Calculated properties

SrCaMg4Al4N8 in #1, +2.25% biaxial strain in the (001) plane by HSE06 hybrid DFT → unit-cell edge length a 6.117 angstrom, b-axis lattice constant 6.128 angstrom, lattice parameter c 6.530 angstrom, ρ 3.285 g/cc, mean nearest-neighbor separation 2.017 angstrom, minimum distance from Sr to its nearest neighbors 2.664 angstrom
Zn3CuS4 in P-43m, +2% uniaxial strain along [111] by r2SCAN meta-GGA → unit-cell edge length a 5.351 angstrom, ρ 4.207 g/cc, mean nearest-neighbor separation 2.298 angstrom, minimum distance from S to its nearest neighbors 2.281 angstrom, longest S bond length in the first coordination shell 2.337 angstrom, avg. transverse strain εT -0.579 %